r2SCAN+D3(BJ)-ATM predicts that neutral interstitial Li in cubic Ca6GeO8 [Fm-3m, No. 225] (30 atoms per supercell, pure elements as reference) has a defect formation energy of -0.23 eV.
rSCAN gives K2FeRuO6 [R3m] a calculated band gap of 0.00 eV.
v2-sregTM predicts that a film, in (110) orientation, of MgZr2Pt (~12 Å thick, outermost Mg replaced by In) has a density of states within about 0.2 eV of the Fermi level of 0.712 states/eV per atom.
DFT (PBEsol) predicts that tetragonal Nb4Mn5Al [P4/mmm, No. 123] has a lattice constant a of 3.025 Å and a lattice constant c of 14.83 Å.
r2SCAN meta-GGA gives Y2Pt2Sn [P4/mbm] a density of states within about 0.4 eV of the Fermi level of 0.484 states/eV per atom.
HSE06 hybrid DFT predicts that a Bi atom occupying a Se lattice site (next to 1 Ba, 3 Sn and 2 Sr) in monoclinic ordered Ba0.5Sr0.5SnSe2 [P2/m, No. 10] (1 out of 16) has a calculated widest gap near the Fermi level of 0.914 eV and a calculated gap between filled and empty levels of 0.000 eV.
PET-OMAD-S (machine-learned potential) predicts that the cubic LiZrRhSn (1 1 0) surface [F-43m, No. 216] (thickness t = 9.0 Å) has a surface energy of 1.54 J/m2.
r2SCAN meta-GGA predicts that an Al atom occupying a Ga lattice site (14-fold site) in tetragonal Rh2NiGa3 [P4/mmm, No. 123] (1 out of 12) has a lattice constant a of 3.001 Å, a lattice constant c of 8.652 Å, a mean distance from the doped site to its 14 nearest neighbours of 2.714 Å and a change in volume per atom of -0.188 %.
DFT (PBEsol) gives a film, in (10-11) orientation, of Mg8Ag6Sn (thickness t ≈ 13 Å (ordered-cell indices)) a work function of 4.03 eV.
DFT (PBEsol) predicts that hexagonal LaRuIn [P-62m, No. 189] has a bulk modulus of 98 GPa.
WC gives Cs4Li4SeS3 [Cm] a calculated band gap of 2.09 eV.
vdW-DF-cx gives a neutral Os-site vacancy in C15 ThOs2 (osmium-rich, 24 atoms/cell) (remark: doubtful: it includes the strain energy of another functional's geometry) a defect formation energy of 2.22 eV.
PET-OMat-S (machine-learned potential) predicts that a Cu atom occupying a Mg lattice site (site 1 of 3) in monoclinic Mg3Ga2SnO8 [Cm, No. 8] (1 out of 6) has a substitution energy of 5.01 eV.
r2SCAN-L predicts that an Y atom occupying a Ta lattice site in 1T-tantalum(IV) sulfide [P-3m1, No. 164] (1 out of 9) has a density of states within about 0.4 eV of the Fermi level of 0.458 states/eV per atom.
rSCAN predicts that orthorhombic AgAlSeS [I212121, No. 24] has a volume of 22.8 Å³/atom.
r2SCAN meta-GGA predicts that Li substituting for Ag in AgGa2Se4 [P-42m] (1 in 4) has a lattice constant a of 5.300 Å, a lattice constant c of 6.314 Å, a mean distance from the doped site to its 4 nearest neighbours of 2.547 Å and a change in volume per atom of -0.550 %.